crystal; symmetry; method; calculated direct band gap [eV]; calculated band gap in the presence of spin-orbit coupling [eV]; calculated minimum vertical band gap in the presence of SOC [eV]
K2LiPaO4 (potassium lithium protactinium oxide); P2/m; DFT-HSE06; 5.11; 4.86; 4.96